Calculated properties

formula & space group & case & experiment & theory & result \\
\hline
orthorhombic Cr$_{3}$W$_{13}$ & Amm2 & - & - & HSE & density of electronic states g(E) within roughly 0.4 eV on either side of the Fermi level 0.361 states/eV per atom \\
AlAs (aluminium arsenide) & - & (110) surface plane, d$_{slab}$ = 8.0 Å & AlAs (F-43m): electron affinity = 3.5 eV (300 K) & PBEsol+D3(BJ) & electron affinity χ 4.26 eV \\